At the LAK ΔSCF on r2SCAN geometries level, an O atom (neighbours Zn at 1.93 Å (which has 4 O), Zn at 2.04 Å (4 O), In at 2.20 Å (5 O), In at 2.43 Å (6 O); 2.5 Å from the defect) at an O vacancy holding one H (charge +1; as H on metal; the missing O was bonded to 2 In and 2 Zn; nearest metals Zn at 1.9 Å, In at 2.1 Å, In at 2.2 Å, Zn at 2.3 Å and Zn at 3.0 Å) in amorphous In-Zn oxide (In:Zn = 1:1) (remark: not checked against measurements; a learned potential made the glass; without the cell's charged background, about 0.2 eV higher per unit of positive charge) shows an O 1s chemical shift in binding energy, referenced to the average of all O sites in the defect-free film of 0.27 eV.
According to PBEsol, the band of the rock of CH3 bonded to Si (2 modes per cell) at the reacting site after the step SiH3CH3(g) → SiH3* + CH3* (at two bonded surface atoms (bare Si and bare Si)) on otherwise H-passivated (110) surface of Si (1.3 nm² supercell) (remark: not checked against measurements; the product may have lower forms) has an out-of-plane IR intensity per cell of 0.2 km/mol.
According to harmonic transition-state theory on RPBE//rev-vdW-DF2, the reaction CH3OH* → CH3* + OH* on Rh(211) precovered with 9.4 CO per nm² (1.07 nm² cell) has a base-10 logarithm of the reaction probability per incident gas molecule at 300 °C, if not blocked by the layer of -28.4.
According to RPBE on rescaled r2SCAN geometries, the O-O pair (O off-centre on a vacant Ni site) in NiSi (Pnma, orthorhombic) (MnP prototype, supercell of 96 sites, d = 2.50 Å, d_site = 2.65 Å, no host neighbours in common, both O next to 3 Si each) (remark: not checked against measurements; may include binding to the vacancy beside O) has a binding energy Eb (positive values indicate an attractive interaction) of 1.472 eV.
At the r2SCAN+rVV10 level, zinc blende Al₀.₆₇Sc₀.₃₃N with As on 4.17% of the anion sites (fully relaxed, single Al₃₂Sc₁₆N₄₆As₂ SQS) (remark: not checked against measurements) shows an energy relative to the wurtzite phase of 104.3 meV per formula unit.
According to DD-PBE0 on HSE06 geometries, Ru on Zr's site in monoclinic ZrO2 (P21/c) (charge +1, spin 3/2, about C1 symmetry, nucleus: Zr with 7 O at 2.05 to 2.33 Å, 3.37 Å from the atom with the most spin) has a spin density integrated over the atom's Voronoi cell of 0.005 electrons.
At the r2SCAN+rVV10 level, a shorted capacitor of polar (Pca21) Hf0.5Zr0.5O2 (111) between Ru(0001) electrodes (6 cation planes thick, ordered alloy, hcp Ru strained to fit the film, abrupt single-domain model, polarization counted from cubic fluorite, polarized from bottom to top, with one added O atom just above cation plane 4 from the bottom (by its place in the cubic fluorite), one per 45 Å², neutral cell) (remark: not checked against measurements; the added atom left the layer that it was put in) shows a shortest relaxed distance from the inserted O to a Ru of 1.97 Å, a distance from the added O to the nearest O (after relaxation) of 2.42 Å and a shortest relaxed distance from the inserted O to a Hf of 1.99 Å.
At the BEEF-vdW on rev-vdW-DF2 geometries level, an ordered monolayer of the thiol C11H25NS (R-SH → RS* + H*, R = 11-aminoundecyl, H* on a surface anion) on pristine anatase TiO₂(101) (grafting density 3.45 molecules/nm², 2 per simulation cell) (remark: not checked against measurements; protons moved, so the layer isn't quite the equation's product) shows a monolayer formation energy per molecule from the uncoated substrate and the vapor (negative values favorable) of -1.27 eV.
At the HSE06 level, the N(O)-N(O) complex in ZrHfO₄ (Pc, monoclinic) (polar orthorhombic phase, Hf and Zr in alternate (001) planes, charge +1, spin 1/2, on the O site with 1 Hf and 2 Zr at a mean 2.11 Å and the O site with 1 Hf and 2 Zr at a mean 2.11 Å, about C1 symmetry, nucleus: Hf with 6 O at 2.05 to 2.23 Å and 2 N at 2.16 to 2.90 Å, 2.16 Å from the atom with the most spin) shows a spin density integrated over the atom's Voronoi cell of 0.003 electrons and a d contribution to the site's PAW-sphere spin magnetisation of 0.001 electrons.
According to r2SCAN-D4/SMD//B3LYP-D4, Si–Si bond oxidation by H₂SO₅ in water at a Si(OH)₂-Si edge site of the H-capped Si10 cage cluster modeling Si(100) (nonconcerted oxidation, 3 additional explicit H₂O, 1 M preformed etchant complex) (remark: this method missed its lab check) has a Gibbs free energy of association of the separated reactants into the reactant complex at 25 °C of 11.8 kJ/mol, a ΔG at 25 °C from the separated reactants to the first transition state (Si–O bond formation with hydrogen transfer) of 62.8 kJ/mol, a G(adduct intermediate) − G(separated reactants) at 25 °C of 43.8 kJ/mol, a Gibbs free energy of TS2 (Si–O bond formation, Si–Si and O–O bond cleavage, 2 H transfers) relative to the separated reactants at 25 °C of 46.4 kJ/mol and a product-complex free energy at 25 °C, referenced to the free reactants of -494.6 kJ/mol.
According to HSE06-D3(BJ)//r2SCAN+rVV10, the reaction O-Sn(NMe2)3* + H2S → O-Sn(NMe2)2(SH)* + HNMe2 (co-reactant's ligand exchange; following O-H* + Sn(NMe2)4 → O-Sn(NMe2)3* + HNMe2; the grafted Sn is bonded to one O of the surface) on α-cristobalite SiO₂(101) slab with 4.9 single Si–OH groups per square nanometer of surface (1.63 nm² surface cell) has a calculated pre-reaction bandgap of the thin slab with surface states included of 4.55 eV, a highest occupied level of the slab relative to the vacuum level before the reaction of -5.78 eV, an E_LUMO − E_vac of the slab before reaction of -1.24 eV, a calculated electronic gap of the thin slab model with its surface states following the reaction and release of any volatile product of 4.66 eV, a vacuum-referenced highest occupied level of the reacted slab once any volatile product has desorbed of -6.47 eV and a slab LUMO energy relative to vacuum after the reaction step (any gaseous product removed) of -1.81 eV.
At the LAK on r2SCAN geometries level, In-site-doped InAs (F-43m) with 5.6×10²⁰ Mn atoms per cm³ (3.12% of that sublattice) (neutral dopants in a periodic supercell, lattice constants fixed at the undoped r2SCAN+rVV10 values, without SOC) (remark: not checked against measurements) shows a total moment μ_tot per dopant of 4.04 μ_B, a spin magnetic moment at the Mn site of 4.16 μ_B and a magnetic moment on the neighbours of Mn of -0.20 μ_B.